According to rev-vdW-DF2, adsorbed CH3 on tetragonal WSi2(112) (Si termination, 18.5 W/nm² preadsorbed) (A = 1.24 nm²) (remark: the layer is metastable) has a d(C_ads–W_surf), shortest of 2.21 Å, a d(H_ads–W_surf), shortest of 2.04 Å and a longest intra-adsorbate C-H bond length of 1.16 Å.

According to vdW-DF2, InMe3 adsorbed on bare tetragonal W2N(001), of the β-Mo2N type (coverage 0.68 per nm², reacted: split into InCH3 (on W) and 2 × CH3 (on W), 2 In-C bonds opened) (remark: the surface is metastable, as it has a lower form) has a length of the shortest adsorbate-to-surface C-W bond of 2.21 Å.